Calculated properties

tetragonal BaAg2Sn2 (space group I4/mmm) by TM (remark: doubtful: the cell isn't fully relaxed) -> electronic density of states near the Fermi level (within about 0.2 eV) 0.364 states/eV per atom
alpha-WC, (11-20) biaxial strain, ε = +1.5% by DFT-r2SCAN -> electronic density of states near the Fermi level (within about 0.2 eV) 0.124 states/eV per atom, E_strained − E_unstrained 13.09 meV/atom, average in-plane normal stress (+ tensile, − compressive) 13.22 GPa
cubic Rb2NaZnF6 (space group Fm-3m) by DFT-PBEsol (remark: doubtful: the average over energy may be far from the value at the Fermi level itself, and can even change the other way) -> electronic density of states near the Fermi level (within about 0.2 eV) 0.855 states/eV per atom
orthorhombic MnFeInGa (space group Pmmm), (010) in-plane biaxial strain of -3%, no out-of-plane cell relaxation by DFT-PBEsol -> electronic density of states near the Fermi level (within about 0.2 eV) 0.685 states/eV per atom, average Fermi velocity 3.672 10⁵ m/s, degree of spin polarisation around E_F -52.30 %, max. atomic spin moment m_s 2.646 μB, E_strained − E_unstrained 28.17 meV/atom, average in-plane normal stress (+ tensile, − compressive) -11.53 GPa
tetragonal Ta2Se (space group P4/nmm) by DFT-PBEsol -> electronic density of states near the Fermi level (within about 0.2 eV) 0.672 states/eV per atom
orthorhombic Ta3B4 (space group Immm) by DFT-PBEsol -> electronic density of states near the Fermi level (within about 0.2 eV) 0.265 states/eV per atom
L21 TiPd2In by DFT-HSE06 -> electronic density of states near the Fermi level (within about 0.2 eV) 0.630 states/eV per atom, average Fermi velocity 4.404 10⁵ m/s
orthorhombic Ti4TaV3Mn2 (space group Amm2), uniaxial [100] strain of +2% by DFT-PBEsol -> electronic density of states near the Fermi level (within about 0.2 eV) 1.494 states/eV per atom
hexagonal LaZnSi (space group P63/mmc) by optB86b-vdW -> electronic density of states near the Fermi level (within about 0.2 eV) 0.750 states/eV per atom
monoclinic Ga3SeS (space group P2/m) by vdW-DF3-opt2 -> electronic density of states near the Fermi level (within about 0.2 eV) 0.276 states/eV per atom
Zn3Ga (space group I4/mmm) by DFT-PBEsol -> electronic density of states near the Fermi level (within about 0.2 eV) 0.299 states/eV per atom, average Fermi velocity 13.97 10⁵ m/s, Drude plasma energy ħω_p averaged over directions 11.56 eV, in-plane Drude plasma frequency 11.65 eV, c-axis Drude plasma frequency 11.36 eV, orientationally averaged ρλ figure of merit 5.961 10⁻¹⁶ Ω m²
hexagonal Pd2Ge (space group P-62m), +2% biaxial strain in the (0001) plane by HISS -> electronic density of states near the Fermi level (within about 0.2 eV) 0.176 states/eV per atom, E_strained − E_unstrained 4.784 meV/atom, average in-plane normal stress (+ tensile, − compressive) 1.770 GPa